When Hg3TeSe2 (Cmc21) (-3% uniaxial strain along [001]) is calculated with SCAN, the calculated band gap is 0.0 eV. When Al$_{8}$N$_{2}$P$_{4}$SbAs (Fmm2, #42) (+4.5% strain along [001], no Poisson relaxation) is calculated with HSE06, the calculated band gap is 0.4 eV.